DFT results

Calculations on the point defect Ta_P in MgP2 (space group Pna2_1, No. 33) with the study of a defect (r2SCAN, against HSE06's band edges) yield a defect formation enthalpy at mid-gap E_F under the growth conditions most favourable to the defect of 4.46 eV and a defect formation energy at mid-gap on the lowest-energy site under the most favorable growth conditions of 4.46 eV.
Calculations on La35YMo6O72 (space group P1, No. 1) with r2SCAN meta-GGA yield a calculated density of 6.11 g/cm³, a formation energy with respect to competing phases of 10 meV atom⁻¹ and an E_coh per atom of 6.77 eV per atom.